[r2SCAN+U] orthorhombic CaFe2(PO4)2(OH) (Pbam, orthorhombic): shear elastic modulus = 51 GPa, E-modulus = 133 GPa
[r2SCAN+rVV10] rhombohedral Ca8Cd2As2S7 (R-3m, rhombohedral): shear elastic modulus = 40 GPa, E-modulus = 99 GPa
[DFT-PBEsol] rhombohedral AgAu3Sc4O8 (R-3m, rhombohedral): shear elastic modulus = 44 GPa, E-modulus = 121 GPa
[DFT-r2SCAN] monoclinic LiNiSn (P21/m, monoclinic): shear elastic modulus = 39 GPa, E-modulus = 101 GPa
[DFT-r2SCAN] RuIr2Zn9 (R-3m): shear elastic modulus = 59 GPa, E-modulus = 158 GPa
[r2SCAN+rVV10] monoclinic Sc5Te7 (P21/m, monoclinic): shear elastic modulus = 26 GPa, E-modulus = 64 GPa
[DFT-r2SCAN] tetragonal Nb3Ir5 (I4/mmm, tetragonal): shear elastic modulus = 172 GPa, E-modulus = 434 GPa
[r2SCAN+rVV10] CsHf4Si6Te2 (Cmmm): shear elastic modulus = 61 GPa, E-modulus = 149 GPa
[DFT-r2SCAN] Ir4SiTe7 (R3): shear elastic modulus = 73 GPa, E-modulus = 184 GPa
[DFT-r2SCAN] WReO6 (Fm-3m): shear elastic modulus = 138 GPa, E-modulus = 352 GPa
[DFT-r2SCAN] cubic Ba2Ge (Fm-3m, cubic): shear elastic modulus = 12 GPa, E-modulus = 30 GPa
[DFT-r2SCAN] hexagonal CsTi12Mo3C12O6 (P-62m, hexagonal): shear elastic modulus = 59 GPa, E-modulus = 153 GPa
[DFT-r2SCAN] tetragonal Ho8Mg5Ni6 (P4/mbm, tetragonal): shear elastic modulus = 24 GPa, E-modulus = 62 GPa
[r2SCAN+rVV10] Tl2Cd7Te10 (C2): shear elastic modulus = 13 GPa, E-modulus = 34 GPa
[DFT-r2SCAN] triclinic Cu4CoI5 (P1, triclinic): shear elastic modulus = 13 GPa, E-modulus = 36 GPa
[r2SCAN+rVV10] monoclinic BiGaHf2Ti4O16 (P2, monoclinic): shear elastic modulus = 75 GPa, E-modulus = 197 GPa
[DFT-r2SCAN] Re5B6 (Cmmm): shear elastic modulus = 112 GPa, E-modulus = 305 GPa
[DFT-r2SCAN] triclinic Lu4Hf3O12 (P-1, triclinic): shear elastic modulus = 83 GPa, E-modulus = 217 GPa
[r2SCAN+U] Rb2Ba4Mn5TeO18 (R-3m): shear elastic modulus = 52 GPa, E-modulus = 133 GPa
[DFT-PBEsol] tetragonal Pt5AlSi (P4/mmm, tetragonal): shear elastic modulus = 96 GPa, E-modulus = 254 GPa
[r2SCAN+U] perovskite ScVO3: shear elastic modulus = 82 GPa, E-modulus = 217 GPa
[DFT-r2SCAN] tetragonal KLaCo4Ge2As2 (P4/mmm, tetragonal): shear elastic modulus = 36 GPa, E-modulus = 89 GPa
[DFT-r2SCAN] monoclinic HZO (P21/c, monoclinic): shear elastic modulus = 117 GPa, E-modulus = 301 GPa
[DFT-r2SCAN] Hf2Ti10Mo4N15 (I4/mmm): shear elastic modulus = 181 GPa, E-modulus = 452 GPa
[DFT-r2SCAN] monoclinic Hf8HgZn2C6Bi (P21/m, monoclinic): shear elastic modulus = 96 GPa, E-modulus = 237 GPa
[r2SCAN+rVV10] monoclinic La2MgSiN4 (P21/m, monoclinic): shear elastic modulus = 45 GPa, E-modulus = 122 GPa
[DFT-r2SCAN] tetragonal Hf12Re5Os4Au5 (P4/mmm, tetragonal): shear elastic modulus = 88 GPa, E-modulus = 230 GPa
[DFT-r2SCAN] rhombohedral ZnAl4 (R-3m, rhombohedral): shear elastic modulus = 39 GPa, E-modulus = 102 GPa
[r2SCAN+rVV10] monoclinic KVTeO5 (P21/c, monoclinic): shear elastic modulus = 25 GPa, E-modulus = 63 GPa
[DFT-r2SCAN] monoclinic Cs4NiPtAs4 (C2/m, monoclinic): shear elastic modulus = 10 GPa, E-modulus = 25 GPa
[DFT-r2SCAN] monoclinic Sc4V6C9 (P2/m, monoclinic): shear elastic modulus = 155 GPa, E-modulus = 378 GPa
[r2SCAN+rVV10] orthorhombic KCdAs (Pnma, orthorhombic): shear elastic modulus = 25 GPa, E-modulus = 62 GPa